Calculated properties

Crystal & Symmetry & Case & Functional & Remark & Result \\
\hline
cubic zirconium nitride (ZrN) & Fm$\bar{3}$m & vacancy-mediated migration of Na, on Zr's site, paired with a vacancy of Zr, rich limits set by the pure elements or spontaneous vacancies, ignoring other compounds & optB86b-vdW on r2SCAN geometries & the same calculation in r2SCAN missed its lab check; diffusion in real samples may be far faster & Q with thermal equilibrium vacancies (Zr-rich limit) 6.72 eV; Q with thermal equilibrium vacancies (N-rich limit) 3.90 eV \\
breakdown of CCC already adsorbed on Si-terminated NbSi$_{2}$(10$\bar{1}$2) into C2* and adsorbed C & - & - & rev-vdW-DF2 & this method missed its lab check; the surface itself rearranges; the saddle has no imaginary mode on a rigid slab; the barrier may be too low, as DFT didn't follow the whole path & forward barrier E$_{a}$,fwd, referenced to the adsorbed reactant 2.05 eV \\
gas-phase reaction Si(CH3)3(OCH3) + Si(NH2)(OSiH3)3 → Si(CH3)3(NHSi(OSiH3)3) + CH3OH & - & second reactant: a molecular model of an amino group on oxide; surface modeled: silicon oxynitride & PBE0-D3(BJ)//ωB97X-D3(BJ) & not checked against measurements & ΔH$_{r}$(T = 298 K) 23.5 kJ mol⁻¹ \\
excess W atom in non-crystalline W$_{2}$C & - & relaxed from the largest voids, mean over sites & r²SCAN & a learned potential made the glass & atoms-in-molecules (AIM) charge on W at the saddle of the easiest diffusion jump 0.74 e; V$_{Bader}$(W) at the lowest-barrier saddle point 14.2 Å3; magnetic moment on W at the transition state for the lowest-energy-barrier hop 0.0 μ_B; shortest interatomic distance to W at the saddle point of the minimum-barrier jump 2.06 angstrom \\
cubic rhodium (Rh) & Fm$\bar{3}$m & (211) surface plane & r2SCAN+rVV10//rev-vdW-DF2 & not checked against measurements & surface energy 3.0 J/m^2 \\
monoclinic hafnium oxide & - & N-for-O substitution, on the O site with 3 Hf neighbours at a mean 2.08 Å, net spin 1 μB at charge +4 and 0 μB at charge +3, in a metastable form at charge +3 & DD-r2SCAN & it has rearranged away from the named sites; one charge is never the lowest (negative U) & ΔQ (+4/+3) 3.46 amu^½ Å; largest atomic displacement between the +4 and +3 charge states 0.32 angstrom \\
iPrOH adsorbed on bare α-MoO3(010) & - & coverage 0.77 per nm², intact & ωB97M-V//r2SCAN+rVV10 & - & adsorption energy E$_{ads}$ (negative = exothermic) -0.48 eV \\
O-deficient site (V_O) with added F close to the a-Al$_{2}$O$_{3}$/a-In$_{3}$GaZn$_{2}$O$_{8}$ interface & - & 1.3 Å into the amorphous In3GaZn2O8 from interface 1 & HISS & one site in one model; a nearby site is lower; a lower state of another sort isn't counted; a lower structure may be missing; not checked against measurements & reaction energy of passivation with F$_{2}$ as the atomic reservoir, E$_{F}$ at midgap of amorphous In$_{3}$GaZn$_{2}$O$_{8}$ (negative if exothermic) -3.39 eV; E$_{reaction}$ (passivation by HF, −1/2 H$_{2}$) at E$_{F}$ = E$_{midgap}$ of a-In$_{3}$GaZn$_{2}$O$_{8}$, negative for exothermic -0.35 eV \\
amorphous InGaZnO$_{4}$ with a low mass density of 5.24 g cm⁻³ & - & O atom (neighbours Ga at 1.88 Å (which has 4 O), Ga at 1.90 Å (4 O), Zn at 1.98 Å (4 O)), defect-free, quenched sample 2, 1 eV broadening, energy scale calibrated to ZnO's measured peak & r2SCAN with a full core hole & not checked against measurements; a learned potential made the glass & O K-edge absorption cross section at the 1st of 3 peaks 1.02 Mb; X-ray absorption cross-section σ at the 2nd of 3 O K-edge peaks 0.94 Mb; O K-edge XANES peak cross-section (peak 3 of 3) 0.36 Mb \\
V_O defect in amorphous In-Ga-Zn oxide, In/Ga/Zn = 2/1/1 & - & 171-atom sample no. 3 & HISS + transition-state theory with r2SCAN prefactors & a learned potential made the glass; not checked against measurements; the highest saddle's energy is only estimated & log10 of the defect diffusion coefficient in cm²/s at 100 °C, with the Fermi level at the CBM and trapping at charge 0 -20.0; log10 of the defect diffusion coefficient in cm²/s at 200 °C, with the Fermi level at the CBM and trapping at charge 0 -15.7; log10 of the defect diffusion coefficient in cm²/s at 300 °C, with the Fermi level at the CBM and trapping at charge 0 -13.0; log10 of the defect diffusion coefficient in cm²/s at 400 °C, with the Fermi level at the CBM and trapping at charge 0 -11.0 \\
180°-twisted HfS$_{2}$ bilayer with AbC AcB stacking & - & at +2% biaxial strain, sites lettered from the bottom, anions in capitals & r2SCAN+rVV10 & not checked against measurements & absolute Γ-point VBM position (referenced to the vacuum above) -6.834 eV; contribution of layer 1 from the bottom to the valence band maximum 57 %; contribution of layer 2 from the bottom to the valence band maximum 43 %; energy of the conduction band bottom at M with the top-side vacuum level set to zero -5.034 eV; projected weight of the lowest-energy conduction band state on layer 1 from the bottom 38 %; projected weight of the lowest-energy conduction band state on layer 2 from the bottom 62 % \\
the gas-phase dissociation Ti(CF3)(OMe)3 → Ti(CF3)(OMe)2 + OCH3 & - & - & ωB97M-V//ωB97X-D3(BJ) & not checked against measurements & bond cleavage energy at 0 K 3.95 eV \\
clean TiN(100) surface & - & C atom (bonded to 3 H and C; one of 2 alike) of intact adsorbed acetylacetone (enol), coverage 0.86 per nm² & r2SCAN on r2SCAN+rVV10 geometries & - & ground-state partial charge on C from Bader analysis 0.08 e; full span of initial-state C 1s XPS shifts within the set of like atoms (highest − lowest) 0.28 eV \\
tetragonal (P42/nmc) ZrO2 with N on 3.12% of the anion sites and compensating vacancies on 1.56% of the O sites & - & clamped to the polar phase's (111) plane at 0% biaxial strain, in its own lowest orientation, Zr32O61N2 cell & r2SCAN+rVV10 & - & mean Bader net atomic charge on zirconium 2.68 e; mean Bader net atomic charge on oxygen -1.35 e; mean Bader net atomic charge on nitrogen -1.74 e \\
α-gallium oxide & R$\bar{3}$c & Fe interstitial & r²SCAN & this charge state isn't settled & shortest Fe–O bond length, q = +5 1.79 angstrom; shortest Fe–O bond length, q = +2 2.05 angstrom \\
hydroxylated (10$\bar{1}$0)-oriented wurtzite ZnO surface with 3.0 × 10¹⁴ terminal OH, 3.0 × 10¹⁴ bridging OH and 3.0 × 10¹⁴ H$_{2}$O per cm² & - & band of the O-H stretch of OH bonded to Zn (4 modes per cell), 1.3 nm² cell & r2SCAN+rVV10 & such values missed their lab check in r2SCAN+rVV10 & intensity-weighted centroid of the harmonic frequencies 3806 cm-1; anharmonic frequency (Morse estimate) 3618 cm-1; harmonic frequency of the deuterated isotopologue (D replacing H) 2771 cm-1 \\